Q: What does vdW-DF2 give for atomic O/Ir(111), clean surface (coverage of 0.98 nm⁻²)?
A: The shortest interfacial O-Ir bond, adsorbate O to substrate Ir is 2.08 angstrom.